Task: estimate the r²SCAN+rVV10 result for the etch step *Pt + *Cl → PtCl(g) (the Pt is an adatom, and takes Cl from the terrace) on Pt(111) + 0.9 Cl nm⁻² (terrace) (1.07 nm² cell) (remark: its electronic state is in doubt; the saddle may be that of another motion).
Answer: interatomic Pt-Cl distance in the activated complex (bond made by the reaction) 4.00 angstrom, length of the shortest of 3 scissile Pt-Cl bonds in the transition-state geometry 2.32 angstrom, Pt–Cl separation at the saddle point (longest of 3 bonds broken in the reaction) 3.11 angstrom and lower bound on the magnitude of the transition-state imaginary frequency 67 1/cm